Calculations on the band of the O-H stretch of weakly hydrogen-bonded OH bonded to Si (one mode per cell) at the reacting site before the step O-H* + SiH3(NiPr2) → O-SiH3* + HNiPr2 on hydroxylated (101) face of α-cristobalite SiO₂ with 4.9 OH nm⁻² present as single silanols (supercell cross-section 1.6 nm²) with rev-vdW-DF2 (remark: such values missed their lab check in r2SCAN+rVV10) yield an ω_harm of 3540 1/cm.